[r2SCAN meta-GGA] orthorhombic magnesium rhodium phosphide Mg2Rh3P3 (Immm): cell volume per atom = 15 A^3/atom
[r2SCAN meta-GGA] hexagonal Ti3GeN2 (P63/mmc), C as a dilute alloying solute: enthalpy of solution of C substituting for N = -0.88 eV, E_sol(C_N) at the solubility limit = -0.04 eV, relaxation volume of C on the N site = 2.2 Å3
[r2SCAN, harmonic] trigonal ScNi3Ga2 intermetallic (P-3m1): softest optical mode frequency at the Γ point (r2SCAN, negative for an unstable mode) = 98 1/cm, maximum Γ-point phonon frequency ω_max (r²SCAN, no non-analytic term correction) = 271 1/cm, ω_min at cell-doubling q-points (r2SCAN, negative if imaginary) = -78 1/cm, most negative vibrational frequency with the r2SCAN meta-GGA (0 if all frequencies are real) = -78 1/cm, r²SCAN maximum phonon frequency ω_max = 290 1/cm
[r2SCAN meta-GGA] orthorhombic BaPt2Al intermetallic (Pmmn): K_0 = 68 GPa
[r2SCAN meta-GGA] IrO2(OH) (C2/c): magnetic moment per atom = 0.0 μ_B/atom
[HSE06 hybrid DFT] monoclinic gadolinium tungsten oxide Gd2W4O15 (P21/c): calculated energy gap = 5.5 eV
[r2SCAN+rVV10] monoclinic strontium calcium hafnium oxide Sr3CaHf4O12 (Pm): shear modulus G = 98 GPa, elastic modulus = 246 GPa
[HSE06 hybrid DFT] ordered inverse spinel Mg2SnO4 (P4122): calculated smallest direct gap = 4.86 eV